First-principles data

DD-RSH-CAM run on wurtzite CdSe, -1.5% isotropic strain within the (11-20) plane finished: theoretical band gap = 1.73 eV [experiment: unstrained CdSe (hexagonal, P63mc): band gap = 1.74 eV]
v2-sregTM run on t-HfO2, -1.5% isotropic strain within the (110) plane finished: theoretical band gap = 4.73 eV [experiment: unstrained HfO2 (monoclinic, P21/c): band gap = 5.8 eV]
DFT (LDA) run on SnCdK2S4 (I-42m, #121), pressurized to 1.5 GPa finished: theoretical band gap = 2.13 eV [experiment: SnCdK2S4 (monoclinic) at ambient pressure: band gap = 2.2 eV]
r²SCAN+SOC run on L12 CdPt3, +0.8% isotropic strain within the (001) plane finished: theoretical band gap = 0.00 eV